Crystal  Symmetry  Case  Functional  Remark  Result
gaseous MoO2Cl2(SMe2)⁻  -  doublet, anion of: dichloro(dimethyl sulfide)dioxomolybdenum  ωB97X-D3(BJ)  -  Mo-O distance (center to ligand) 1.711 Å; shortest Mo-Cl distance (center to ligand) 2.377 Å; longest Mo-Cl distance (center to ligand) 2.397 Å; Mo-S distance 2.660 Å; Cl-Mo-Cl angle 93 degrees; smallest Cl-Mo-O angle 99 degrees
the third intermediate in the aqueous cleavage of the Si-N bond of Si(OH)2F-NHSiH3 (a cluster model of silicon nitride) by water (helped by H3PO4)  -  3 further explicit waters, etchant at 1 mol/L, associative path; at this point: adduct  ωB97M-V/SMD//B3LYP-D4  -  Si-N Wiberg bond order (bond to the leaving group) 0.43; intrinsic atomic orbital charge on the central Si 1.91 e; intrinsic atomic orbital charge on the leaving N -0.94 e
amorphous InGaZnO4  -  O atom (bonded to 1 In, 1 Ga and 2 Zn; 3.93 Å from the defect) at an O vacancy (charge 0; the missing O was bonded to 1 In and 2 Ga; nearest metals Ga at 1.9 Å, In at 2.2 Å, Ga at 3.0 Å, In at 3.0 Å and Zn at 3.5 Å)  r2SCAN meta-GGA  such values missed their lab check; a learned potential made the glass; includes a lasting rearrangement of the glass  quadrupole coupling C_Q of ¹⁷O -2.22 MHz; field-gradient asymmetry η 0.43
alpha-quartz silica  P3221, no. 154  Au_i center, charge +2, spin 1/2, about C2 symmetry, nucleus: O with 2 Si at 1.62 to 1.66 Å, 2.58 Å from the atom with the most spin, mean of 2 alike  r2SCAN on HSE06 geometries  -  quadrupole coupling eQVzz/h of ¹⁷O -4.83 MHz; net spin on the atom (in its Voronoi cell) 0.038 electrons
clean (0001)-oriented α-Al2O3 surface  -  surface Al atom (bonded to 5 O; 1.5 Å below the adsorbate-free surface's top heavy atom) beside reacted SiI4 (split into I3Si (on Al and O) and I (on Al)), coverage 0.73 per nm²  r2SCAN+rVV10  other products may be lower  shortest bond length Al-O 1.79 Å; longest bond length Al-O 1.89 Å
a shorted capacitor of tetragonal (P4mm) PbTiO3 (001) between Pt(001) electrodes  -  17 cation planes thick, ending in TiO2, fcc Pt strained to fit the film, abrupt single-domain model, with Sn in place of all the outermost cations at its top interface, polarized toward the top interface, at the interface that the polarization points away from  r2SCAN+rVV10  not checked against measurements  areal density of contacts from the film's O to the electrode's Pt 13.3 per nm²; shortest length of contacts from the film's O to the electrode's Pt 2.04 Å; mean length of contacts from the film's O to the electrode's Pt 2.04 Å; areal density of contacts from the film's Ti to the electrode's Pt 26.6 per nm²; shortest length of contacts from the film's Ti to the electrode's Pt 3.08 Å; mean length of contacts from the film's Ti to the electrode's Pt 3.08 Å
c-silicon  -  Cr_i–Al_Si complex, charge +1, spin 2, about Cs symmetry, nucleus: Si with 3 Si at 2.34 to 2.39 Å, 1 Al at 2.47 Å and 1 Cr at 2.75 Å, 2.75 Å from the atom with the most spin  DD-PBE0 on HSE06 geometries  the isotropic part lacks core polarization  isotropic ²⁹Si hyperfine coupling a -2.52 MHz; axial ²⁹Si hyperfine coupling b (A∥ = a + 2b) -2.34 MHz
the gas-phase dissociative electron attachment e⁻ + Si(CF3)Cl2 → SiCl2⁻ + CF3  -  -  B2GP-PLYP-D3(BJ)//ωB97X-D3(BJ)  not checked against measurements  thermochemical threshold energy at 0 K 0.52 eV
aqueous [Ti(OH)4(H2O)2]  -  distorted octahedral, singlet  ωB97M-V/SMD//B3LYP-D4 with no outer waters  -  intrinsic atomic orbital charge on Ti 1.49 e; mean intrinsic atomic orbital charge per hydroxide ligand -0.43 e; mean intrinsic atomic orbital charge per water ligand 0.12 e; intrinsic atomic orbital charge on the most positive H 0.427 e
O-deficient, Mg-doped monoclinic Hf0.5Zr0.5O2 (P21/c), 9.38% of cation sites holding Mg and 4.69% of O sites empty for charge neutrality  -  stress-free, one quasi-random Zr15Hf14Mg3O61 cell  r2SCAN+rVV10  not checked against measurements  shortest edge of the pseudocubic cell 5.130 Å; middle edge of the pseudocubic cell 5.143 Å; longest edge of the pseudocubic cell 5.284 Å
monoclinic hafnium oxide  -  Cd_Hf center, net spin 0 μB at charge 0 and 1 μB at charge -1  HISS  a lower electronic state was found; one charge is never the lowest (negative U); one vibration describes it poorly; the host also self-traps holes; from an extrapolated curve; such barriers missed their lab check, and real ones can be far lower  Marcus capture barrier (hole capture at charge -1) 0.23 eV
an isolated pair of neutral Ne and La atoms  -  lowest electronic state found  scalar-relativistic r2SCAN  -  highest occupied orbital energy (3 Å apart) -2.85 eV